Simulation summary

Task: estimate the PBEsol result for B substituting for Si at the coincidence interface of tetragonal MoSi2(110) with Si-terminated 3C-SiC(111) (one solute atom per 0.71 nm², matched at 4:9 surface cells, rotated by 0.1°, SiC strained by -2% and -2.3%) (remark: the same calculation in r2SCAN missed its lab check; an idealized interface, with no sites tried inside the SiC).
Answer: free-surface minus interface segregation energy per solute atom (Rice-Wang, negative = embrittling), with the solute on the MoSi<sub>2</sub> fracture surface -0.08 eV

Task: estimate the optB88-vdW//r²SCAN+rVV10 result for 3-hexyne adsorbed on amorphous HfO2 with 6.7 OH per nm² (1.19 nm² cell) (remark: not checked against measurements; one patch of a glass that a learned potential made).
Answer: adsorption energy for molecular (undissociated) adsorption, negative if favourable -1.01 eV